{"compound": "HgSe", "space_group": "P42/mnm, no. 136", "system": "lithium atom occupying a mercury lattice site (LiHg), 1-in-16 replacement", "method": "r2SCAN", "ΔE_sub [eV]": -1.04}
{"compound": "FeCo3(11-20) surface", "space_group": "R-3m, no. 166", "system": "d_slab = 4.9 Å", "method": "PBEsol", "mean nearest-neighbour (NN) spacing [angstrom]": 2.363, "geometric slab thickness excluding atomic radii [angstrom]": 3.784, "minimum nearest-neighbour distance [angstrom]": 2.346}
{"compound": "Ti5FeN6", "space_group": "C2/m, no. 12", "method": "MACE-MPA-0 (machine-learned potential)", "remark": "not the ground state; without LO-TO splitting", "highest optical phonon frequency at Γ [cm-1]": 568}
{"compound": "Sc3CuAg2Se6", "space_group": "P-31m, no. 162", "method": "PBEsol", "remark": "doubtful: the cell and its end members may not have kept one structure", "alloy formation enthalpy from the P-3m1 parent compounds ScCuSe2 and ScAgSe2 [meV per atom]": 16.75}
{"compound": "MnGe2(100) surface", "space_group": "I4/mcm, no. 140", "system": "d_slab = 11.7 Å", "method": "optB86b-vdW", "density of states within about 0.2 eV of the Fermi energy [states/eV per atom]": 0.695, "electron spin polarization in an energy window around E_F [%]": -10.91, "maximum site-projected spin moment [Bohr magnetons]": 3.018}
{"compound": "Nb2Co7(001) surface", "space_group": "C2/m, no. 12", "system": "d_slab = 11.7 Å", "method": "HSE03", "remark": "doubtful: it includes the strain energy of another functional's geometry", "surface energy [J/m2]": 2.23}
{"compound": "TiS2", "space_group": "R3m, no. 160", "system": "atomically thin sheet, 3L", "method": "r2SCAN+D3(BJ)", "cleavage energy [J/m2]": 0.42}
{"compound": "HfV3O8", "space_group": "Pmmm, no. 47", "system": "iron atom occupying a vanadium lattice site (Fe_V) (site 1 of 3), 1-in-9 replacement", "method": "PBEsol", "ΔE_sub [eV]": 3.39}
{"compound": "LaTiO3", "space_group": "C2/m", "system": "(001) surface, 17.5 Å film", "method": "MGGAC", "density of states within about 0.2 eV of the Fermi energy [states/eV per atom]": 0.273}
{"compound": "Rb2Hg2SnI4(101) surface", "space_group": "I4/mmm, no. 139", "system": "d_slab = 18.8 Å", "method": "HSE06", "mean nearest-neighbour (NN) spacing [angstrom]": 3.256, "geometric slab thickness excluding atomic radii [angstrom]": 16.59, "minimum nearest-neighbour distance [angstrom]": 3.005}
{"compound": "Nb13Au3", "space_group": "Amm2, no. 38", "system": "neutral missing gold atom (VAu) (next to 3 Au and 11 Nb), in the niobium-rich limit, using a cell of 32 atoms", "method": "PBEsol", "energy of formation [eV]": 2.35}
{"compound": "RbCuF3", "space_group": "Cmmm, no. 65", "system": "sodium atom occupying a rubidium lattice site (NaRb), 1-in-6 replacement", "method": "r2SCAN", "density of states within about 0.4 eV of the Fermi energy [states/eV per atom]": 0.304}